DFT results

Q: What does r²SCAN give for Ba2O (barium oxide) in No. 156?
A: The magnetic moment is 0.01 μB/atom.

Q: What does r2SCAN+U give for Ni3PtO5 (nickel platinum oxide) in No. 12?
A: The density is 8.01 g/cm³.

Task: estimate the r²SCAN result for Y2Fe4SnGe3 (yttrium iron tin germanide) in No. 38.
Answer: magnetic moment 1.06 μB/atom

Task: estimate the r²SCAN result for NbGe5 (niobium germanide) in No. 123.
Answer: magnetic moment 0.00 μB/atom

Q: What does r2SCAN+U give for AcCoO3 (actinium cobalt oxide) in No. 221?
A: The theoretical band gap is 0.00 eV.

Q: What does r²SCAN give for LaO(O2) in No. 63?
A: The formation energy is -2.30 eV/atom.

Task: estimate the the learned potential PET-MAD, at its own relaxed structure and not DFT's result for RbInGeCl6 in No. 14.
Answer: volume in a learned potential, at its own relaxed structure 31.25 Å³ per atom, formation energy in a learned potential, at its own relaxed structures -1.425 eV per atom and energy above rivals in a learned potential, at its own relaxed structures 38 meV per atom

Task: estimate the r²SCAN result for CoGaAl in Cmmm.
Answer: density 6.09 g/cm³, energy above competing phases 70 meV/atom, cohesive energy 4.01 eV/atom and states at Fermi level 0.33 per eV per atom

Q: What does r²SCAN give for La3Hf2N5 (lanthanum hafnium nitride) in No. 139?
A: The formation energy is -1.66 eV/atom.

Task: estimate the r2SCAN+U result for FeGaAlRhO6 in No. 8.
Answer: volume 10.7 Å³/atom

Task: estimate the r²SCAN result for CdGa2Sb2Te in No. 44.
Answer: formation energy -0.30 eV/atom

Task: estimate the r2SCAN+rVV10 result for ZnAl2GeSe6 in No. 43.
Answer: density 4.50 g/cm³, energy above competing phases 23 meV/atom and cohesive energy 3.69 eV/atom